Li<sub>5</sub>NiF<sub>8</sub> [Cmmm] was studied in r2SCAN+U, where its electron occupation of the 3d subshell per nickel atom equals 7.9, its occupied Ni 3d band center relative to the valence band maximum equals -3.16 eV, its electron occupation of the 2p subshell per fluorine atom equals 5.7 and its occupied F 2p band center relative to the valence band maximum equals -2.45 eV.
Within r²SCAN, CaPtGaSn [Cmc21] is found to have an electron occupation of the 5s subshell per tin atom of 1.4, an occupied Sn 5s band center relative to the Fermi level of -7.71 eV, an electron occupation of the 5p subshell per tin atom of 3.0 and an occupied Sn 5p band center relative to the Fermi level of -3.22 eV.
Ag<sub>3</sub>CuS<sub>2</sub> [P1] was studied in r²SCAN, where its electron occupation of the 4d subshell per silver atom equals 9.8, its occupied Ag 4d band center relative to the valence band maximum equals -3.85 eV, its electron occupation of the 3d subshell per copper atom equals 9.7, its occupied Cu 3d band center relative to the valence band maximum equals -2.21 eV, its electron occupation of the 3p subshell per sulfur atom equals 4.9 and its occupied S 3p band center relative to the valence band maximum equals -3.56 eV.
Within r²SCAN, SrAgGa [C2/m] is found to have an electron occupation of the 4d subshell per silver atom of 9.8, an occupied Ag 4d band center relative to the Fermi level of -4.91 eV, an electron occupation of the 4s subshell per gallium atom of 1.4, an occupied Ga 4s band center relative to the Fermi level of -6.08 eV, an electron occupation of the 4p subshell per gallium atom of 2.8 and an occupied Ga 4p band center relative to the Fermi level of -1.88 eV.
C<sub>20</sub>H<sub>26</sub>CdN<sub>4</sub>O<sub>12</sub>S<sub>2</sub> [P-1] was studied in r2SCAN+rVV10, where its electron occupation of the 2p subshell per carbon atom equals 2.8, its occupied C 2p band center relative to the valence band maximum equals -4.71 eV, its electron occupation of the 2p subshell per oxygen atom equals 5.0, its occupied O 2p band center relative to the valence band maximum equals -2.76 eV, its electron occupation of the 3p subshell per sulfur atom equals 1.2 and its occupied S 3p band center relative to the valence band maximum equals -5.66 eV.
C12H12Br2Cl2CuN2 [P-1] was studied in r2SCAN+rVV10, where its electron occupation of the 2p subshell per nitrogen atom equals 3.4, its occupied N 2p band center relative to the valence band maximum equals -5.74 eV, its electron occupation of the 1s subshell per hydrogen atom equals 0.7, its occupied H 1s band center relative to the valence band maximum equals -6.04 eV, its electron occupation of the 3d subshell per copper atom equals 9.4 and its occupied Cu 3d band center relative to the valence band maximum equals -2.50 eV.
Within r2SCAN+rVV10, C<sub>14</sub>H<sub>24</sub>Br<sub>3</sub>CoN<sub>4</sub> [P-1] is found to have an electron occupation of the 2p subshell per carbon atom of 2.8, an occupied C 2p band center relative to the valence band maximum of -5.54 eV, an electron occupation of the 4p subshell per bromine atom of 5.5 and an occupied Br 4p band center relative to the valence band maximum of -1.12 eV.
Mn<sub>2</sub>Ni<sub>3</sub>Ge [R-3m] was studied in r²SCAN, where its electron occupation of the 3d subshell per manganese atom equals 5.5, its occupied Mn 3d band center relative to the Fermi level equals -3.28 eV, its electron occupation of the 3d subshell per nickel atom equals 8.9, its occupied Ni 3d band center relative to the Fermi level equals -2.08 eV, its electron occupation of the 4s subshell per germanium atom equals 1.5 and its occupied Ge 4s band center relative to the Fermi level equals -10.04 eV.
Cs<sub>2</sub>Rh<sub>2</sub>NpS<sub>6</sub> [C2/m] was studied in r2SCAN+rVV10, where its electron occupation of the 5p subshell per cesium atom equals 5.9, its occupied Cs 5p band center relative to the valence band maximum equals -9.33 eV, its electron occupation of the 4d subshell per rhodium atom equals 7.8, its occupied Rh 4d band center relative to the valence band maximum equals -2.75 eV, its electron occupation of the 6d subshell per neptunium atom equals 2.4 and its electron occupation of the 5f subshell per neptunium atom equals 4.0.
Within r²SCAN, ZrPt<sub>5</sub>Au<sub>2</sub> [Fmmm] is found to have an electron occupation of the 4d subshell per zirconium atom of 2.8, an occupied Zr 4d band center relative to the Fermi level of -3.67 eV, an electron occupation of the 5d subshell per platinum atom of 9.0, an occupied Pt 5d band center relative to the Fermi level of -3.24 eV, an electron occupation of the 5d subshell per gold atom of 9.7 and an occupied Au 5d band center relative to the Fermi level of -4.58 eV.
MgSiSe<sub>3</sub> [P2<sub>1</sub>/c] was studied in r2SCAN+rVV10, where its electron occupation of the 3p subshell per silicon atom equals 2.3, its electron occupation of the 4p subshell per selenium atom equals 4.7 and its occupied Se 4p band center relative to the valence band maximum equals -2.43 eV.
Within r²SCAN, LaY2Mg [P4/mmm] is found to have an electron occupation of the 5d subshell per lanthanum atom of 2.5, an occupied La 5d band center relative to the Fermi level of -0.94 eV, an electron occupation of the 4f subshell per lanthanum atom of 0.1, an occupied La 4f band center relative to the Fermi level of -0.61 eV, an electron occupation of the 4d subshell per yttrium atom of 2.1 and an occupied Y 4d band center relative to the Fermi level of -1.00 eV.
Within r²SCAN, Sc<sub>3</sub>Pt<sub>2</sub>CuIn<sub>3</sub> [P-62m] is found to have an electron occupation of the 3d subshell per scandium atom of 1.8, an occupied Sc 3d band center relative to the Fermi level of -2.19 eV, an electron occupation of the 5d subshell per platinum atom of 9.0, an occupied Pt 5d band center relative to the Fermi level of -3.51 eV, an electron occupation of the 3d subshell per copper atom of 9.7 and an occupied Cu 3d band center relative to the Fermi level of -3.57 eV.
Within r²SCAN, RaPaO<sub>2</sub>N [P4/mmm] is found to have an electron occupation of the 2p subshell per nitrogen atom of 4.0 and an occupied N 2p band center relative to the valence band maximum of -1.83 eV.
Within r²SCAN, La<sub>3</sub>Au<sub>2</sub>Ge<sub>4</sub> [C2/m] is found to have an electron occupation of the 4s subshell per germanium atom of 1.4, an occupied Ge 4s band center relative to the Fermi level of -8.83 eV, an electron occupation of the 4p subshell per germanium atom of 2.9 and an occupied Ge 4p band center relative to the Fermi level of -2.90 eV.
Sr2NiIn2 [C2/m] was studied in r²SCAN, where its electron occupation of the 3d subshell per nickel atom equals 9.0, its occupied Ni 3d band center relative to the Fermi level equals -1.38 eV, its electron occupation of the 5s subshell per indium atom equals 1.5, its occupied In 5s band center relative to the Fermi level equals -5.35 eV, its electron occupation of the 5p subshell per indium atom equals 2.7 and its occupied In 5p band center relative to the Fermi level equals -1.69 eV.
Within r²SCAN, ZrFe<sub>6</sub>Sn<sub>6</sub> [P6/mmm] is found to have an electron occupation of the 4d subshell per zirconium atom of 3.4, an occupied Zr 4d band center relative to the Fermi level of -1.97 eV, an electron occupation of the 3d subshell per iron atom of 6.8, an occupied Fe 3d band center relative to the Fermi level of -2.79 eV, an electron occupation of the 5s subshell per tin atom of 1.4 and an occupied Sn 5s band center relative to the Fermi level of -7.97 eV.
Within r²SCAN, Sc<sub>3</sub>Pd<sub>4</sub>Ag [R-3m] is found to have an electron occupation of the 3d subshell per scandium atom of 1.7, an occupied Sc 3d band center relative to the Fermi level of -2.59 eV, an electron occupation of the 4d subshell per palladium atom of 9.3, an occupied Pd 4d band center relative to the Fermi level of -3.49 eV, an electron occupation of the 4d subshell per silver atom of 9.8 and an occupied Ag 4d band center relative to the Fermi level of -4.95 eV.
Within r²SCAN, Na2Cr2SbS6 [C2/m] is found to have an electron occupation of the 3d subshell per chromium atom of 4.7, an occupied Cr 3d band center relative to the valence band maximum of -2.69 eV, an electron occupation of the 5s subshell per antimony atom of 1.7, an occupied Sb 5s band center relative to the valence band maximum of -9.13 eV, an electron occupation of the 5p subshell per antimony atom of 2.3 and an electron occupation of the 3p subshell per sulfur atom of 4.8.
Within r²SCAN, Ca3Ge(SO4)2(OH)6·3H2O [P63/mmc] is found to have an electron occupation of the 3p subshell per sulfur atom of 1.2, an occupied S 3p band center relative to the valence band maximum of -5.90 eV, an electron occupation of the 2p subshell per oxygen atom of 5.0 and an occupied O 2p band center relative to the valence band maximum of -2.77 eV.
Within r²SCAN, Pd<sub>3</sub>InSb<sub>2</sub> [P2<sub>1</sub>/m] is found to have an electron occupation of the 5s subshell per antimony atom of 1.7, an occupied Sb 5s band center relative to the Fermi level of -9.56 eV, an electron occupation of the 5p subshell per antimony atom of 3.2 and an occupied Sb 5p band center relative to the Fermi level of -3.70 eV.
Within r2SCAN+rVV10, CsHg<sub>2</sub>S<sub>2</sub>Br [Pmmn] is found to have an electron occupation of the 5p subshell per cesium atom of 6.0, an occupied Cs 5p band center relative to the valence band maximum of -7.42 eV, an electron occupation of the 5d subshell per mercury atom of 9.9, an occupied Hg 5d band center relative to the valence band maximum of -6.34 eV, an electron occupation of the 3p subshell per sulfur atom of 4.9 and an electron occupation of the 4p subshell per bromine atom of 5.8.
Ni<sub>2</sub>RhGa [P4/mmm] was studied in r²SCAN, where its electron occupation of the 3d subshell per nickel atom equals 8.8, its occupied Ni 3d band center relative to the Fermi level equals -1.79 eV, its electron occupation of the 4d subshell per rhodium atom equals 8.4, its occupied Rh 4d band center relative to the Fermi level equals -2.81 eV, its electron occupation of the 4s subshell per gallium atom equals 1.2 and its occupied Ga 4s band center relative to the Fermi level equals -7.59 eV.
Ir2NiGa [P4/mmm] was studied in r²SCAN, where its electron occupation of the 4p subshell per gallium atom equals 2.3 and its occupied Ga 4p band center relative to the Fermi level equals -5.17 eV.
ScHfCoRh [F-43m] was studied in r²SCAN, where its electron occupation of the 4d subshell per rhodium atom equals 8.3 and its occupied Rh 4d band center relative to the Fermi level equals -3.31 eV.
Within r2SCAN+rVV10, Rb2Hg3Sn2S8 [P21/c] is found to have an electron occupation of the 4p subshell per rubidium atom of 6.0, an occupied Rb 4p band center relative to the valence band maximum of -9.66 eV, an electron occupation of the 5d subshell per mercury atom of 9.9, an occupied Hg 5d band center relative to the valence band maximum of -6.11 eV, an electron occupation of the 5s subshell per tin atom of 1.2 and an occupied Sn 5s band center relative to the valence band maximum of -8.11 eV.
Within r2SCAN+U, CrTi<sub>3</sub>Sn<sub>2</sub>(PO<sub>4</sub>)<sub>6</sub> [R3] is found to have an electron occupation of the 5p subshell per tin atom of 0.9, an occupied Sn 5p band center relative to the valence band maximum of -5.58 eV, an electron occupation of the 3p subshell per phosphorus atom of 1.0, an occupied P 3p band center relative to the valence band maximum of -7.86 eV, an electron occupation of the 2p subshell per oxygen atom of 5.0 and an occupied O 2p band center relative to the valence band maximum of -5.66 eV.
Mg<sub>2</sub>AlSbO<sub>6</sub> [R3] was studied in r²SCAN, where its electron occupation of the 3p subshell per aluminum atom equals 0.7, its occupied Al 3p band center relative to the valence band maximum equals -3.60 eV, its electron occupation of the 5s subshell per antimony atom equals 0.7, its occupied Sb 5s band center relative to the valence band maximum equals -7.75 eV, its electron occupation of the 5p subshell per antimony atom equals 1.1 and its occupied Sb 5p band center relative to the valence band maximum equals -4.42 eV.
KGeON [Pca21] was studied in r²SCAN, where its electron occupation of the 3p subshell per potassium atom equals 6.0, its occupied K 3p band center relative to the valence band maximum equals -12.17 eV, its electron occupation of the 4s subshell per germanium atom equals 0.7, its occupied Ge 4s band center relative to the valence band maximum equals -8.19 eV, its electron occupation of the 4p subshell per germanium atom equals 1.2 and its occupied Ge 4p band center relative to the valence band maximum equals -3.82 eV.
Within r²SCAN, V2RuPt8 [C2/m] is found to have an electron occupation of the 3d subshell per vanadium atom of 3.8, an occupied V 3d band center relative to the Fermi level of -2.37 eV, an electron occupation of the 4d subshell per ruthenium atom of 7.2, an occupied Ru 4d band center relative to the Fermi level of -2.77 eV, an electron occupation of the 5d subshell per platinum atom of 8.9 and an occupied Pt 5d band center relative to the Fermi level of -3.84 eV.
ordered Mg<sub>0.25</sub>Cd<sub>0.75</sub>O [Cmmm] was studied in r²SCAN, where its electron occupation of the 4d subshell per cadmium atom equals 9.9, its occupied Cd 4d band center relative to the valence band maximum equals -7.12 eV, its electron occupation of the 2p subshell per oxygen atom equals 5.4 and its occupied O 2p band center relative to the valence band maximum equals -2.51 eV.
Within r²SCAN, Pd<sub>2</sub>GeAs [Pmc2<sub>1</sub>] is found to have an electron occupation of the 4d subshell per palladium atom of 9.2, an occupied Pd 4d band center relative to the Fermi level of -3.90 eV, an electron occupation of the 4s subshell per germanium atom of 1.6, an occupied Ge 4s band center relative to the Fermi level of -8.84 eV, an electron occupation of the 4p subshell per germanium atom of 2.6 and an occupied Ge 4p band center relative to the Fermi level of -3.98 eV.